We ran r²SCAN+rVV10 on a single Bi adatom on clean TiC(100) and found that its d_min(adatom–C) at the saddle point of the lowest-energy hopping path is 2.27 Å, its elevation above the unadsorbed surface's outermost atom at the activated state of the easiest hop is 2.14 Å, its Bader charge at the saddle point for the most favorable hop is 0.10 e and its absolute value of the Hirshfeld-projected spin moment on the adatom, easiest-hop TS is 0.00 μ_B.